Computed values

(10-10)-oriented GaN with an otherwise clean surface and +3.0% in-plane biaxial strain, reaction H* + H* → H2(g) (recombinative desorption) at two bonded surface atoms (Ga-H and N-H), 1.40 nm² slab cell by RPBE//r2SCAN+rVV10 (remark: not checked against measurements) → reaction energy including product desorption 1.53 eV, energy change of reaction up to the adsorbed products 1.57 eV, E_des of the gaseous product -0.04 eV
reaction CH* → C* + H* on Al-terminated Al3Ti(110) by rev-vdW-DF2 → carbon-hydrogen distance in the activated complex (bond being broken) 1.82 Å, ν_imag of the transition state (magnitude, slab frozen) 729 cm-1, net atomic Bader charges summed over the adsorbate in the transition state -2.51 e, change in forward activation energy on including zero-point energy -0.15 eV